Calculated properties

Compound, Functional, Remark, Result
bond scission of adsorbed MoO2(C2H5)F that gives MoO2(C2H4)F* and H* on molybdenum (110), harmonic transition-state theory on r2SCAN+rVV10//rev-vdW-DF2, the same calculation in rev-vdW-DF2 missed its lab check on barriers, "log10 of the forward rate coefficient in s⁻¹ at 200 °C 9.6; log10 of the forward rate coefficient in s⁻¹ at 300 °C 10.1; log10 of the forward rate coefficient in s⁻¹ at 400 °C 10.5; log10(k_rev/s⁻¹) at 300 °C, per site at unit coverages 1.6"
the reaction RuCl2(CO)3* + AlH3* → RuCl(CO)3* + AlH3Cl* on Ru(0001), harmonic transition-state theory on r2SCAN+rVV10//rev-vdW-DF2, the same calculation in rev-vdW-DF2 missed its lab check on barriers; the saddle has no imaginary mode on a rigid slab; the saddle is mainly another motion than the bond's breaking, "log10 of the forward rate constant in s⁻¹ at 200 °C, per site at unit coverages 9.3; log10 of the forward rate constant in s⁻¹ at 300 °C, per site at unit coverages 9.8; log10 of the forward rate constant in s⁻¹ at 400 °C, per site at unit coverages 10.2; log10(k_rev/s⁻¹) at 300 °C, per site at unit coverages -1.4"